Simulation summary

At the SCAN+rVV10 level, HfZrPt2Se4Te4 (space group Cm) shows an average DOS within approximately ±0.4 eV of the Fermi level of 0.186 states/eV per atom and an enthalpy of mixing ΔH_mix from the P3m1 end members HfPtSe2Te2 and ZrPtSe2Te2 of 0.080 meV/atom.